DFT results

Within PET-MAD-S 1.6 (machine-learned potential), Mo6RuAl (Pm-3, No. 200) is found to have an isotropic shear modulus μ (Hill approximation) of 115.6 GPa, a modulus of elasticity (Hill average) of 293.6 GPa, a single-crystal elastic constant C11 of 415.5 GPa, a single-crystal elastic constant C12 of 111.4 GPa, a single-crystal elastic constant C44 of 96.13 GPa and a Voigt-Reuss-Hill Poisson ratio ν_VRH of 0.270.